| crystal | system | method | remark | adsorption energy before reaction (negative if bound) [eV] | reaction energy (from the separated reactants to the separated products) [eV] | reaction energy (from the separated reactants to the adsorbed products, before desorption) [eV] | desorption energy of the gaseous product [eV] |
|---|---|---|---|---|---|---|---|
| Si(111) terminated with one F per outermost Si atom | etch step (*Si)3Si• + CH2F2(g) → (*Si)3SiF + CH2F(g) (the dangling bond taking F from CH2F2), 1.15 nm² supercell | rev-vdW-DF2//r²SCAN+rVV10 | not checked against measurements | -0.22 | -0.42 | -0.57 | 0.15 |